1. Ni<sub>3</sub>Si [Pm-3m], Zr incorporated on the Si sublattice, chemical potentials bounded by the elemental phases or spontaneous vacancy formation, competing compounds not considered: optB86b-vdW on r2SCAN geometries (remark: not checked against measurements) Zr impurity formation energy in the Ni-rich limit, referenced to bulk Zr -1.21 eV, Zr impurity formation energy in the Si-rich limit, referenced to bulk Zr 0.59 eV
2. Si<sub>2</sub>Ti [Cmcm], Au incorporated on the Si sublattice, lowest-energy inequivalent site, rich limits bounded by the elemental phases or spontaneous vacancy formation, competing compounds not considered: r²SCAN (remark: not checked against measurements) Au impurity formation energy in the Ti-rich limit, referenced to bulk Au -0.50 eV, Au impurity formation energy in the Si-rich limit, referenced to bulk Au 0.21 eV
3. MoN [Pnma], Ir incorporated on the N sublattice: optB86b-vdW on r2SCAN geometries (remark: not checked against measurements; the perfect host can distort, which makes this less sure) solution energy of Ir relative to bulk Ir and N<sub>2</sub> 6.58 eV
4. excess Mg atom in non-crystalline Y<sub>2</sub>O<sub>3</sub>, charge state q = +2, electron chemical potential at midgap, average over the cells' most stable sites: DD-PBE0 on r2SCAN geometries (remark: not checked against measurements; a learned potential made the glass) dissolution energy with respect to a free Mg atom -4.78 eV
5. TiC [Fm-3m], I trapped at a vacancy of Ti, I next to 6 C, including the vacancy's formation, I taken from I2 gas, removed Ti referred to the pure element: RPBE on rescaled r2SCAN geometries (remark: not checked against measurements) solution energy without ZPE correction 9.90 eV, ZPE-corrected solution energy (ZPE from r2SCAN) 9.92 eV
6. WSi2 [I4/mmm], Ca on W's site: PBEsol on r2SCAN geometries (remark: not checked against measurements; may not be converged with the cell's size) solution energy of Ca relative to bulk Ca and bulk W 3.62 eV
7. Al<sub>3</sub>Ru<sub>2</sub> [I4/mmm], Rh incorporated on the Al sublattice, most favorable crystallographically distinct site: PBEsol on r2SCAN geometries (remark: not checked against measurements) solution energy of Rh relative to bulk Rh and bulk Al 1.75 eV
8. IrSi [Pnma], Fe incorporated on the Ir sublattice: RPBE on r2SCAN geometries (remark: not checked against measurements) solution energy of Fe relative to bulk Fe and bulk Ir 0.70 eV
9. non-crystalline Zr<sub>2</sub>Al<sub>2</sub>O<sub>7</sub>, one H2 molecule, energetically preferred site in one glass model, centered 2.08 Å from the nearest atom of the unperturbed network, closest approach H–O at 1.94 Å: r2SCAN on r2SCAN+rVV10 geometries (remark: not checked against measurements; a learned potential made the glass; for the intact gas, which may also react with the glass) solution energy (relative to the free gas, negative if bound) 0.49 eV
10. Si<sub>2</sub>Ta [P6<sub>2</sub>22], Rh incorporated on the Ta sublattice, chemical potentials bounded by the elemental phases or spontaneous vacancy formation, competing compounds not considered: r²SCAN (remark: not checked against measurements) Rh impurity formation energy in the Ta-rich limit, referenced to bulk Rh 1.07 eV, Rh impurity formation energy in the Si-rich limit, referenced to bulk Rh -0.31 eV
11. TiAlN2 [I41/amd], interstitial Sb, an ordered alloy: r²SCAN (remark: not checked against measurements; it pushes an atom of N off its site) dissolution energy of Sb, referenced to bulk Sb 14.63 eV
12. RhSi [Pnma], Os incorporated on the Rh sublattice, chemical potentials bounded by the elemental phases or spontaneous vacancy formation, competing compounds not considered: optB86b-vdW on r2SCAN geometries (remark: not checked against measurements) Os impurity formation energy in the Rh-rich limit, referenced to bulk Os 1.02 eV, Os impurity formation energy in the Si-rich limit, referenced to bulk Os -0.54 eV
13. excess Ni atom in non-crystalline Hf<sub>2</sub>Si<sub>2</sub>O<sub>5</sub>N<sub>2</sub>, charge state q = +2, electron chemical potential at midgap, average over the cells' most stable sites: HSE06 on r2SCAN geometries (remark: not checked against measurements; a learned potential made the glass) dissolution energy with respect to a free Ni atom -2.89 eV
14. B<sub>2</sub>Hf [P6/mmm], Cr at an interstitial site: r²SCAN (remark: not checked against measurements; may not be converged with the cell's size; it pushes an atom of B off its site) dissolution energy of Cr, referenced to bulk Cr 10.16 eV
15. Si<sub>2</sub>Zr [Cmcm], C bound to the Si vacancy, lowest of the inequivalent Si sites, C coordinated by 2 Si, vacancy formation included, C from CH<sub>4</sub> releasing H<sub>2</sub>, removed Si referenced to the pure element: RPBE on rescaled r2SCAN geometries (remark: not checked against measurements) solution energy without ZPE correction 3.47 eV, ZPE-corrected solution energy (ZPE from r2SCAN) 2.89 eV
16. extra Ag atom in amorphous SiO<sub>2</sub> with one OH group per six Si, defect charge 0, energetically preferred site of each cell, arithmetic mean over cells: PBEsol on r2SCAN geometries (remark: not checked against measurements; the glass is a bond-switching model; the glass settled further in some cells) E<sub>sol</sub> (ref. bulk Ag) 2.89 eV, dissolution energy with respect to a free Ag atom -0.20 eV
17. RuAl [Pm-3m], Bi on Ru's site: RPBE on r2SCAN geometries (remark: not checked against measurements; may not be converged with the cell's size) solution energy of Bi relative to bulk Bi and bulk Ru 2.72 eV
18. Ni<sub>2</sub>Si [Pnma], Zn incorporated on the Si sublattice, chemical potentials bounded by the elemental phases or spontaneous vacancy formation, competing compounds not considered: r²SCAN (remark: not checked against measurements) Zn impurity formation energy in the Ni-rich limit, referenced to bulk Zn -0.77 eV, Zn impurity formation energy in the Si-rich limit, referenced to bulk Zn 0.81 eV
19. borosilicate glass with a 4:15 molar ratio of boron to silicon (model composition Si<sub>30</sub>B<sub>8</sub>O<sub>72</sub>), one HF molecule, energetically preferred site in one glass model, centered 2.53 Å from the nearest atom of the unperturbed network, closest approach H–O at 1.62 Å: r2SCAN+rVV10 (remark: not checked against measurements; the glass is a bond-switching model) solution energy (relative to the free gas, negative if bound) -0.65 eV, ZPE correction to the solution energy 0.08 eV
20. Si<sub>3</sub>Ti<sub>5</sub> [P6<sub>3</sub>/mcm], Zr incorporated on the Si sublattice: optB86b-vdW on r2SCAN geometries (remark: not checked against measurements) solution energy of Zr relative to bulk Zr and bulk Si 3.90 eV
21. AlNTi<sub>2</sub> [P6<sub>3</sub>/mmc], Sc incorporated on the Al sublattice: r²SCAN (remark: not checked against measurements) solution energy of Sc relative to bulk Sc and bulk Al 1.14 eV
22. RuSi [Pm-3m], Ge incorporated on the Si sublattice: RPBE on r2SCAN geometries (remark: not checked against measurements) solution energy of Ge relative to bulk Ge and bulk Si 0.90 eV
23. Al<sub>2</sub>Pt [Fm-3m], Si incorporated on the Pt sublattice, chemical potentials bounded by the elemental phases or spontaneous vacancy formation, competing compounds not considered: r²SCAN (remark: not checked against measurements) Si impurity formation energy in the Pt-rich limit, referenced to bulk Si 2.13 eV, Si impurity formation energy in the Al-rich limit, referenced to bulk Si -0.77 eV
24. non-crystalline Y<sub>2</sub>Si<sub>2</sub>O<sub>7</sub>, one Ar atom, energetically preferred site in one glass model, centered 2.56 Å from the nearest atom of the unperturbed network, closest approach Ar–O at 2.74 Å: r2SCAN on r2SCAN+rVV10 geometries (remark: not checked against measurements; a learned potential made the glass) solution energy (relative to the free gas, negative if bound) 0.58 eV
25. CW [P-6m2], Zn incorporated on the W sublattice: RPBE on r2SCAN geometries (remark: not checked against measurements) solution energy of Zn relative to bulk Zn and bulk W 4.67 eV
26. RuTi [Pm-3m], Rh on Ti's site: r²SCAN (remark: not checked against measurements) solution energy of Rh relative to bulk Rh and bulk Ti 2.67 eV
27. Nb [Im-3m], interstitial Be: optB86b-vdW on r2SCAN geometries (remark: not checked against measurements) dissolution energy of Be, referenced to bulk Be 2.17 eV
28. Al<sub>2</sub>Au [Fm-3m], Pt incorporated on the Al sublattice: optB86b-vdW on r2SCAN geometries (remark: not checked against measurements) solution energy of Pt relative to bulk Pt and bulk Al 0.47 eV
29. an extra Ir atom in amorphous CaMgSi2O6, charge 0, mean over cells' lowest sites: PBEsol on r2SCAN geometries (remark: not checked against measurements; a learned potential made the glass) E<sub>sol</sub> (ref. bulk Ir) 4.11 eV, dissolution energy with respect to a free Ir atom -4.27 eV
30. excess Rh atom in non-crystalline La<sub>2</sub>Si<sub>2</sub>O<sub>7</sub>, charge state q = -1, electron chemical potential at midgap, average over the cells' most stable sites: r2SCAN+rVV10 on r2SCAN geometries (remark: not checked against measurements; a learned potential made the glass) E<sub>sol</sub> (ref. bulk Rh) 3.03 eV, dissolution energy with respect to a free Rh atom -2.76 eV
31. CHf [Fm-3m], Ni incorporated on the Hf sublattice, chemical potentials bounded by the elemental phases or spontaneous vacancy formation, competing compounds not considered: optB86b-vdW on r2SCAN geometries (remark: not checked against measurements) Ni impurity formation energy in the Hf-rich limit, referenced to bulk Ni 5.21 eV, Ni impurity formation energy in the C-rich limit, referenced to bulk Ni 3.79 eV
32. amorphous LaAlO3, one Kr atom, at one cell's lowest site, centred 2.32 Å from the nearest atom of the undisturbed glass, closest contact Kr to O 2.80 Å: r2SCAN+rVV10 (remark: not checked against measurements; a learned potential made the glass; the energy may include a settling of the glass) solution energy (relative to the free gas, negative if bound) 0.85 eV, ZPE correction to the solution energy 0.02 eV